Computed values

Within DFT-PBE, BaMn4Sb12 (Im-3) is found to have a lattice parameter along the a axis of 9.388 Å.